1. TiMo2Ga2 [P4/mbm], (100) surface, 6.7 Å film: PBEsol density of states N(E) averaged over approximately EF ± 0.2 eV 0.892 states/eV per atom
2. CoPTe [Pca21], (010) surface, 17.4 Å film: WC E_vac − E_CBM 4.57 eV
3. NaCl-type GaN, platinum substitutional on gallium (PtGa), 1 of 27 replaced: HSE06 calculated largest energy gap near the Fermi level 1.834 eV, calculated electronic gap between occupied and empty levels 0.000 eV; vs measured: undoped GaN (wurtzite, P63mc): band gap 3.39 eV (298 K)
4. tetragonal Pt₂SSe [P-4m2, tetragonal], neutral platinum vacancy (VPt), 32-atom simulation cell: HSE06 calculated largest energy gap near the Fermi level 0.802 eV, calculated electronic gap between occupied and empty levels 0.324 eV
5. trigonal InAlSi₂S₆ [P312, trigonal]: LDA volume per atom 19.8 Å³ per atom
6. FePdNi4 [C2/m], (100) surface, 11.3 Å film: HSE06 electron work function 4.26 eV
7. monoclinic Ga₂Ni₅Pt₂ [C2/m, monoclinic], (110) surface, 13.5 Å slab: PBEsol surface formation energy 2.31 J m⁻²
8. orthorhombic Bi₂SnAu₃ [Fmmm, orthorhombic]: optB88-vdW density of states N(E) averaged over approximately EF ± 0.4 eV 0.463 states/eV per atom
9. tetragonal Pt₃RhNb₄ [P4/mmm, tetragonal], (110) surface, 5.9 Å slab: HSE06 density of states N(E) averaged over approximately EF ± 0.2 eV 0.607 states/eV per atom
10. trigonal Al₃Cu₄Ag [P3m1, trigonal], gold substitutional on copper (AuCu) (next to 6 Al and 6 Cu), Au doping level: 6.25%: r²SCAN+SOC density of states N(E) averaged over approximately EF ± 0.4 eV 0.277 states/eV per atom
11. Ni2InSn2, (100) film, about 9 Å thick ({100} on the underlying tetragonal axes): HISS+SOC electron work function 4.55 eV
12. tetragonal Ir₂NbTiCa [I-4m2, tetragonal]: LDA density of states N(E) averaged over approximately EF ± 0.4 eV 0.653 states/eV per atom
13. trigonal CoIr [P-3m1, trigonal], (10-11) surface, 4.4 Å slab: PBEsol surface formation energy 3.19 J m⁻²
14. trigonal SnInSb [P3m1, trigonal]: rMS-RPBEl (remark: doubtful: it includes the strain energy of another functional's geometry) formation energy 0.00 eV atom⁻¹
15. orthorhombic Al₂SiO₅ [Pnnm, orthorhombic], copper substitutional on silicon (CuSi), 1 of 4 replaced: MACE-MPA-0 (machine-learned potential) energy of substitution 9.30 eV
16. MgFeRhPt [F-43m], (110) surface, 4.3 Å film: HSE06 density of states N(E) averaged over approximately EF ± 0.2 eV 0.358 states/eV per atom, spin polarization near EF -43.77 %, largest local magnetic moment (spin contribution) 3.717 Bohr magnetons
17. Pd3AuCu [C2/c], (001) surface, 4.5 Å film: LDA (VWN) (remark: doubtful: it includes the strain energy of another functional's geometry) surface formation energy 1.76 J m⁻²
18. CaSn2S5 [Pmmn], sheet, 2 layers: HSE06+D3(BJ) calculated band-gap energy 2.32 eV
19. tetragonal CuAgHf [P4/mmm, tetragonal]: PBEsol cell parameter a 3.352 angstrom, c 8.704 angstrom, ρ 11.88 g/cm³, average nearest-neighbor distance 2.747 angstrom, average nearest-neighbor distance around Ag (CN = 10) 2.826 angstrom
20. BiSbSe₃, free-standing 2D crystal: r2SCAN (remark: doubtful) direction-averaged hole mass mh (harmonic mean) 0.891 m_e
21. cubic NiRh₂Ge [Fm-3m, cubic], (110) surface, 4.2 Å slab: HISS (remark: doubtful: the cells may be in different spin or electronic states, so their differences needn't come from the stated change) magnetization M 0.57 μ_B/atom
22. MgHfSb [P4/nmm], (001) surface, 7.3 Å film: r2SCAN surface formation energy 0.60 J m⁻²
23. beta-GaSe [P63/mmc], Ir substituting for Ga, 1 in 16: rVV10 calculated electronic gap between occupied and empty levels 0.000 eV
24. orthorhombic SnHgBaS₄ [Ama2, orthorhombic], neutral mercury vacancy (VHg), 28-atom simulation cell: WC (remark: doubtful: the moment doesn't fit the electron count, so bands are partly filled on this k-mesh) total magnetic moment per cell 1.745 Bohr magnetons, largest local magnetic moment (spin contribution) 0.472 Bohr magnetons
25. tetragonal AlLa₅Mg₄ [P4/mmm, tetragonal], (110) surface, 8.2 Å slab: HSE12s calculated band-gap energy 0.00 eV
26. hexagonal RuSc₆P₂ [P-62m, hexagonal], (10-10) surface, 18.5 Å slab: r2SCAN density of states N(E) averaged over approximately EF ± 0.2 eV 0.963 states/eV per atom
27. monoclinic IrPTe [P2₁/c, monoclinic], (001) surface, 12.1 Å slab: TPSS ionization energy 4.72 eV
28. trigonal BiPbCsCl₆ [P312, trigonal]: r2SCAN calculated band-gap energy 3.95 eV
29. NaLiCuF6 [P312]: SevenNet-0 (machine-learned potential) volume per atom 12.3 Å³ per atom
30. thortveitite (Sc₂Si₂O₇) [C2/m, monoclinic], rhenium substitutional on scandium (ReSc), 1 of 8 replaced: HSE06 energy of substitution 8.75 eV
31. rhombohedral GaAgPd₂Sc₄ [R-3m, rhombohedral], neutral antisite silver on the scandium sublattice (AgSc) (14-fold site), 32-atom supercell, referenced to the pure elements: PBEsol defect formation enthalpy ΔHf 0.72 eV
32. antiperovskite InSc₃N [Pm-3m, cubic], phosphorus substitutional on nitrogen (PN), 1 of 8 replaced: HSE06 density of states N(E) averaged over approximately EF ± 0.4 eV 0.398 states/eV per atom